When Ag3ZnIn3 (P63/mmc) is calculated with HSEsol, the N(E) within ~0.4 eV of E$_F$ is 0.278 states/eV per atom.
We ran HISS on arsenic-site phosphorus ($\mathrm{P_{As}}$) in Zr$_3$CAs (Cmcm) (1 in 6) and found that its N(E) within ~0.4 eV of E$_F$ is 0.314 states/eV per atom.
We ran r2SCAN+SOC on a neutral bismuth-on-lanthanum antisite ($\mathrm{Bi_{La}}$) (next to 2 Bi, 8 La and 2 Sn) in La$_6$SnBi (P4/mmm) (32-atom cell) and found that its N(E) within ~0.4 eV of E$_F$ is 1.127 states/eV per atom.
We ran DFT-LDA on Sc$_3$PdGa$_5$ (P$\bar{6}$2m) and found that its N(E) within ~0.4 eV of E$_F$ is 0.308 states/eV per atom.
When tin-site lead ($\mathrm{Pb_{Sn}}$) in ZrRhSn (P$\bar{6}$2c) (1 in 12) is calculated with DFT-LDA, the N(E) within ~0.4 eV of E$_F$ is 0.430 states/eV per atom.
When carbon-site germanium ($\mathrm{Ge_{C}}$) (site 2 of 4) in TiNb$_7$Al$_4$C$_4$ (P3m1) (6.25% Ge) is calculated with vdW-DF3-opt1, the N(E) within ~0.4 eV of E$_F$ is 0.382 states/eV per atom.
When niobium-site indium ($\mathrm{In_{Nb}}$) in NbAu$_2$ (P6/mmm) (1 in 9) is calculated with DFT (PBEsol), the N(E) within ~0.4 eV of E$_F$ is 0.445 states/eV per atom.
We ran hybrid DFT (HSE06) on cobalt-site zinc ($\mathrm{Zn_{Co}}$) (3-fold site) in Mn$_2$Co$_{21}$B$_6$ (Fm$\bar{3}$m) (1 in 21) (remark: doubtful: the cells may be in different spin or electronic states, so their differences needn't come from the stated change) and found that its N(E) within ~0.4 eV of E$_F$ is 0.228 states/eV per atom, its spin polarization near the Fermi level is -20.29 % and its total spin moment per cell is 42 Bohr magnetons.